Calculated properties

monoclinic calcium pyrovanadate (Ca$_{2}$V$_{2}$O$_{7}$) [No. 12], (1 1 0) surface plane, 2 O termination above Ca by r2SCAN → calculated band gap energy at the crystal face 3.61 eV